DFT results

With r2SCAN+rVV10, we obtain for GeP2S (Pmn2_1, orthorhombic) a V/N of 20.5 Å^3/atom.